Task: estimate the r²SCAN-D4/SMD//B3LYP-D4 result for the aqueous reaction CH3COOH + SiF(NHSiH3)3 → SiF(NHSiH3)2(OC(O)(CH3)) + SiH3(NH2) (undissociated molecules at 1 mol/L in pure water, no explicit solvent) (remark: checked against only a few measurements).
Answer: reaction Gibbs energy ΔrG at 25 °C -13.5 kJ mol⁻¹

Q: What does LC-ωPBE-D3(BJ)/SMD//B3LYP-D4 give for the aqueous reaction SiF3(N(CH3)2) + H3PO4 → CH3(NHCH3) + SiF3(OP(O)(OH)2) (pure water as a continuum only, non-dissociated solutes at 1 mol/L) (remark: checked against only a few measurements)?
A: The reaction Gibbs energy ΔrG at 25 °C is -20.3 kJ mol⁻¹.

Q: What does ωB97M-V/C-PCM//B3LYP-D4 give for the reaction H2O2 + Si(OH)3(OBF2) → BF2(OOH) + Si(OH)4 in aqueous solution (pure water as a continuum only, non-dissociated solutes at 1 mol/L) (remark: checked against only a few measurements)?
A: The reaction Gibbs energy ΔrG at 25 °C is 13.9 kJ mol⁻¹.

Q: What does r²SCAN-D4/SMD//B3LYP-D4 give for the aqueous reaction step H3PO4 + Ti(OH)3(OTiF2(OH)) → TiF2(OH)(OP(O)(OH)2) + Ti(OH)4 (pure water as a continuum only, non-dissociated solutes at 1 mol/L) (remark: checked against only a few measurements)?
A: The reaction Gibbs energy ΔrG at 25 °C is 14.8 kJ mol⁻¹.

Task: estimate the LC-ωPBE-D3(BJ)/SMD//B3LYP-D4 result for the reaction CH3C(O)OOH + GeH2F(SiH3) → CH3COOH + GeH2F(OSiH3) in aqueous solution (pure water as a continuum only, non-dissociated solutes at 1 mol/L) (remark: checked against only a few measurements).
Answer: reaction Gibbs energy ΔrG at 25 °C -445.0 kJ mol⁻¹

Q: What does PBE0-D3(BJ)/SMD//B3LYP-D4 give for the aqueous reaction NH2OH + Ge(GeH3)4 → Ge(GeH3)3(ONH2) + GeH4 (undissociated molecules at 1 mol/L in pure water, no explicit solvent) (remark: checked against only a few measurements)?
A: The reaction Gibbs energy ΔrG at 25 °C is 40.6 kJ mol⁻¹.

Task: estimate the r²SCAN-D4/SMD//B3LYP-D4 result for the aqueous-phase reaction between HF and SnF3(OSi(OH)3) producing Si(OH)4 and SnF4 (pure water as a continuum only, non-dissociated solutes at 1 mol/L) (remark: checked against only a few measurements; the continuum hydrates HF too weakly).
Answer: reaction Gibbs energy ΔrG at 25 °C -16.4 kJ mol⁻¹

Task: estimate the ωB97M-V/SMD//B3LYP-D4 result for the reaction HF + Si(OH)2(OSiH3)(CH2NH2) → SiF(OH)2(CH2NH2) + SiH3(OH) in aqueous solution (pure water as a continuum only, non-dissociated solutes at 1 mol/L) (remark: checked against only a few measurements; the continuum hydrates HF too weakly).
Answer: reaction Gibbs energy ΔrG at 25 °C -30.9 kJ mol⁻¹ and electronic reaction energy ΔE -24.1 kJ mol⁻¹

Q: What does ωB97M-V/C-PCM//B3LYP-D4 give for the reaction HCl + Hf(OH)3(OHfF3) → HfF3Cl + Hf(OH)4 in aqueous solution (pure water as a continuum only, non-dissociated solutes at 1 mol/L) (remark: checked against only a few measurements)?
A: The reaction Gibbs energy ΔrG at 25 °C is 1.7 kJ mol⁻¹.

Task: estimate the PBE0-D3(BJ)/SMD//B3LYP-D4 result for the aqueous reaction H3PO4 + Al(OH)2(NHAlCl2(H2O))(H2O) → P(O)(OH)2(OAlCl2(H2O)) + Al(OH)2(NH2)(H2O) (pure water as a continuum only, non-dissociated solutes at 1 mol/L) (remark: checked against only a few measurements).
Answer: reaction Gibbs energy ΔrG at 25 °C -53.9 kJ mol⁻¹

Task: estimate the r²SCAN-D4/SMD//B3LYP-D4 result for the aqueous reaction C2H8O2Si2 (SMILES C[Si]1(C)O[SiH2]O1) + H2O → Si(OH)(CH3)2(OSiH2OH) (pure water as a continuum only, non-dissociated solutes at 1 mol/L) (remark: checked against only a few measurements).
Answer: reaction Gibbs energy ΔrG at 25 °C -82.1 kJ mol⁻¹

Q: What does r²SCAN-D4/SMD//B3LYP-D4 give for the aqueous reaction H3PO4 + AlCl2(PH2)(H2O) → P(O)(OH)2(OAlCl2(H2O)) + PH3 (undissociated molecules at 1 mol/L in pure water, no explicit solvent) (remark: checked against only a few measurements)?
A: The reaction Gibbs energy ΔrG at 25 °C is -121.4 kJ mol⁻¹.